DFT results

Q: What does r2SCAN+rVV10 give for the band of the Si-O stretch of OH bonded to Si (mixed with the motion of the slab's own bonds; the lower in wavenumber of 2 such; 3 modes per cell) on amorphous SiO2 with 4.1 OH per nm² (1.5 nm² cell) (remark: such values missed their lab check in r2SCAN+rVV10; one small patch, and a learned potential made the glass)?
A: The harmonic wavenumber of the band's lowest mode is 926 cm-1, the harmonic wavenumber of the band's highest mode is 962 cm-1, the harmonic wavenumber (as seen by a field normal to the surface) is 949 cm-1 and the harmonic wavenumber (as seen by a field parallel to the surface) is 929 cm-1.

Q: What does r2SCAN+rVV10 give for the band of the antisymmetric deformation of CH3 bonded to Si (2 modes per cell) at the reacting site before the step Cl* + SiMe3* → SiMe3Cl (earlier: SiMe3Cl dissociates at its bond to Cl) on clean (110) surface of molybdenum (slab model with a cell area of 1.1 nm²) (remark: such values missed their lab check in r2SCAN+rVV10)?
A: The harmonic wavenumber of the band's lowest mode is 1429 cm-1 and the harmonic wavenumber of the band's highest mode is 1438 cm-1.

Task: estimate the r2SCAN+rVV10 result for the band of the antisymmetric deformation of CH3 bonded to Pt (mixed with the bend of CH bonded to two C and Pt; 6 modes per cell) at the reacting site after the step Pt(MeCp)Me3 → C9H15Pt* + H* (Pt(MeCp)Me3 dissociates at a C-H bond of the ring's methyl) on ruthenium(0001) carrying a quarter monolayer of oxygen in hcp hollows, (2×2) (slab model with a cell area of 1.0 nm²) (remark: such values missed their lab check in r2SCAN+rVV10; the product may have lower forms).
Answer: harmonic wavenumber of the band's lowest mode 1436 cm-1 and harmonic wavenumber of the band's highest mode 1465 cm-1

Task: estimate the r2SCAN+rVV10 result for the band of the rock of NH2 bonded to Si (2 modes per cell) at the reacting site before the step N-H* + SiMe3(NMe2) → N-SiMe3* + HNMe2 on NH₂/NH-terminated β-Si₃N₄(101̄0) (4.5 NH₂ nm⁻², 4.5 NH nm⁻²) (slab model with a cell area of 1.3 nm²) (remark: such values missed their lab check in r2SCAN+rVV10).
Answer: harmonic wavenumber of the band's lowest mode 927 cm-1 and harmonic wavenumber of the band's highest mode 933 cm-1